* Mn1 Sc1 Se3 Tl1 (R3m): r²SCAN energy lowering from the trial's own spin structure to the most stable one found, whether collinear or non-collinear 14.2 meV per magnetic atom, frozen-geometry noncollinear (NCL) energy gain 12.8 meV per magnetic atom, angle between the nearest non-collinear spins 120 deg, noncollinear stabilization energy relative to the most stable collinear configuration 11.5 meV per magnetic atom, energy gain of noncoplanar order over the lowest coplanar or collinear state 0.0 meV per magnetic atom, stabilisation of the most favourable collinear or non-collinear magnetic structure with respect to FM 115 meV per magnetic atom
* TlCrSe2 (R-3m): r²SCAN energy lowering from the trial's own spin structure to the most stable one found, whether collinear or non-collinear 0.0 meV per magnetic atom, frozen-geometry noncollinear (NCL) energy gain 0.0 meV per magnetic atom, noncollinear stabilization energy relative to the most stable collinear configuration 0.0 meV per magnetic atom, energy gain of noncoplanar order over the lowest coplanar or collinear state 0.0 meV per magnetic atom, stabilisation of the most favourable collinear or non-collinear magnetic structure with respect to FM 0.0 meV per magnetic atom, net magnetization μ₀M with unconstrained spin directions 0.37 T
* Li2MgMn3O8 (R-3m): r2SCAN+U energy lowering from the trial's own spin structure to the most stable one found, whether collinear or non-collinear 0.0 meV per magnetic atom, frozen-geometry noncollinear (NCL) energy gain 0.0 meV per magnetic atom, noncollinear stabilization energy relative to the most stable collinear configuration 0.0 meV per magnetic atom, energy gain of noncoplanar order over the lowest coplanar or collinear state 0.0 meV per magnetic atom, stabilisation of the most favourable collinear or non-collinear magnetic structure with respect to FM 0.0 meV per magnetic atom, net magnetization μ₀M with unconstrained spin directions 0.00 T
* CdFeInS4 (P3m1): r²SCAN energy lowering from the trial's own spin structure to the most stable one found, whether collinear or non-collinear 1.7 meV per magnetic atom, frozen-geometry noncollinear (NCL) energy gain 20.5 meV per magnetic atom, angle between the nearest non-collinear spins 120 deg, noncollinear stabilization energy relative to the most stable collinear configuration 1.7 meV per magnetic atom, energy gain of noncoplanar order over the lowest coplanar or collinear state 0.0 meV per magnetic atom, stabilisation of the most favourable collinear or non-collinear magnetic structure with respect to FM 348 meV per magnetic atom
* ZnFeInO4 (R3m): r2SCAN+U energy lowering from the trial's own spin structure to the most stable one found, whether collinear or non-collinear 13.4 meV per magnetic atom, frozen-geometry noncollinear (NCL) energy gain 17.5 meV per magnetic atom, angle between the nearest non-collinear spins 120 deg, noncollinear stabilization energy relative to the most stable collinear configuration 13.4 meV per magnetic atom, energy gain of noncoplanar order over the lowest coplanar or collinear state 0.0 meV per magnetic atom, stabilisation of the most favourable collinear or non-collinear magnetic structure with respect to FM 210 meV per magnetic atom
* Sr2FeO3F (P4/nmm): r²SCAN energy lowering from the trial's own spin structure to the most stable one found, whether collinear or non-collinear 0.0 meV per magnetic atom, frozen-geometry noncollinear (NCL) energy gain 0.0 meV per magnetic atom, noncollinear stabilization energy relative to the most stable collinear configuration 0.0 meV per magnetic atom, energy gain of noncoplanar order over the lowest coplanar or collinear state 0.0 meV per magnetic atom, stabilisation of the most favourable collinear or non-collinear magnetic structure with respect to FM 282 meV per magnetic atom, net magnetization μ₀M with unconstrained spin directions 0.00 T
* Co2 Sc1 Se4 Tl1 (P-3m1): r²SCAN energy lowering from the trial's own spin structure to the most stable one found, whether collinear or non-collinear 0.0 meV per magnetic atom, frozen-geometry noncollinear (NCL) energy gain 0.0 meV per magnetic atom, noncollinear stabilization energy relative to the most stable collinear configuration 0.0 meV per magnetic atom, energy gain of noncoplanar order over the lowest coplanar or collinear state 0.0 meV per magnetic atom, stabilisation of the most favourable collinear or non-collinear magnetic structure with respect to FM 102 meV per magnetic atom, net magnetization μ₀M with unconstrained spin directions 0.00 T